formula; experimental value; theory; elastic constant C44 [GPa]; Poisson's ratio (Hill average); Vickers hardness (empirical estimate) [GPa]; longitudinal speed of sound in a polycrystal [km/s]; transverse speed of sound in a polycrystal [km/s]; elastic Debye temperature [K]
hexagonal diamond Si; "Si (Fd-3m): Poisson's ratio 0.23 (polycrystal), microindentation hardness 1150 kgf/mm², or 11.28 GPa, longitudinal speed of sound 9050 m/s (average value), transverse speed of sound 5.84 km/s; Si (diamond, Fd-3m): Debye temperature 640 K (300 K)"; CHGNet 0.3.0 (machine-learned potential); 46.67; 0.266; 7.075; 8.000; 4.519; 548.3